Simulation summary

Compound, Symmetry, Case, Functional, Remark, Result
rhombohedral AgI3, R-3m, at 3 GPa, MS0, -, volume 35.1 Å³ per atom
tetragonal ZnIrCa2C, P4/mmm, at 20 GPa, DFT (PBEsol), -, density of states within about 0.2 eV of the Fermi level 0.433 states/eV per atom
orthorhombic C2Cl4N3P, Cmcm, -, DFT-LDA, -, calculated band gap 3.55 eV
monoclinic C12H16ZnN2S8, C2/m, -, HSE06+D3(BJ), doubtful, hole mass (harmonic mean over directions) 2.045 m_e
orthorhombic ordered Mg0.5Zn0.5S, Pmc21, "-3.6% uniaxial strain along [010], other dimensions held", HSE06 hybrid DFT, -, mean electron mass 0.24 electron masses
Ba2UCrO6, Fm-3m, -, r2SCAN meta-GGA, -, shear modulus (Hill average) 80.09 GPa; Young's modulus (Hill average) 204.4 GPa; largest spin moment on one atom 2.389 μB; Poisson's ratio (Hill average) 0.276; longitudinal speed of sound in a polycrystal 5.824 km/s; transverse speed of sound in a polycrystal 3.238 km/s
monoclinic C6H14O5, C2, at 3 GPa, r2SCAN meta-GGA, -, mean electron mass 3.13 electron masses
CS2, P42/mnm, +0.75% biaxial strain in the (001) plane, DFT-LDA, doubtful, hole mass (harmonic mean over directions) 0.998 m_e
NaLi2CrF6, R-3, on the lattice of NaLi2MoF6, HSE06 hybrid DFT, -, largest spin moment on one atom 2.873 μB
Sc2AuTl, P4/mmm, -, PET-MAD-S 1.6 (machine-learned potential), -, bulk modulus 83 GPa
L10 PtCo, P4/mmm, -, PBEsol+DMFT, -, largest lasting moment of a d shell in the paramagnet 1.214 μB; largest instantaneous moment of a d shell 1.778 μB; mass enhancement of the quasiparticles 2.711
WCu3, Fm-3m, -3.6% biaxial strain in the (001) plane, DFT (PBEsol), "doubtful: the average over energy may be far from the value at the Fermi level itself, and can even change the other way", density of states within about 0.2 eV of the Fermi level 0.577 states/eV per atom